Computed values

At the r²SCAN level, orthorhombic scandium thorium sulfide (Sc2Th5S8) (Immm, No. 71) shows a formation energy of -2.1 eV/atom.
According to r2SCAN+rVV10, tetragonal AuIn3As2Te2 (P-4m2, No. 115) has a volume of 30 Å³/atom.
At the r²SCAN level, tetragonal HfTiRh2 intermetallic (I4/mmm, No. 139) shows a shear modulus of 32 GPa and a Young's modulus of 91 GPa.
According to HISS, monoclinic CuAlGe2P4 (Pc, No. 7) has a calculated band gap by HISS of 1.66 eV and a calculated excess of the least direct gap over the band gap by HISS of 0.29 eV.
At the r²SCAN level, trigonal Fe2Rh3Zn intermetallic (P-3m1, No. 164) shows a calculated band gap of 0.0 eV.
At the r²SCAN level, triclinic manganese iron hydride (MnFeH4) (P1, No. 1) shows a magnetic moment of 0.1 μB/atom.
At the r²SCAN level, the (0001) face of hexagonal nickel aluminum germanide (Ni5AlGe3) (P6_3/mcm, No. 193) (no spin) shows a surface energy of 1.1 J/m2.
According to r²SCAN, the (100) face of orthorhombic yttrium hafnium gallium nitride (Y2Hf4Ga3N3) (Cmcm, No. 63) has a surface energy of 1.8 J/m2.
According to r2SCAN+rVV10, the (100) face of tetragonal barium lanthanum telluride (BaLa2Te4) (I-42d, No. 122) has a surface energy of 0.7 J/m2.
At the HSE06, as a correction to r2SCAN+rVV10 level, monoclinic In2P2Se3S5(001) surface (P2, No. 3) shows an ionisation energy by HSE06 at the most stable face of 6.85 eV and an electron affinity by HSE06 of 4.10 eV.
At the r²SCAN level, rhombohedral MnRh2Al4 intermetallic (R-3m, No. 166) shows a largest atomic moment of 3.47 μB, a magnetisation of 0.00 T, a size of the spin polarisation at Fermi level of 0.00 % and a lead of parallel spins over the best other order of -12 meV per magnetic atom.
At the r2SCANh level, Zn2ScTi2TaO10 (Pbcm) shows a volume of 12 Å³/atom.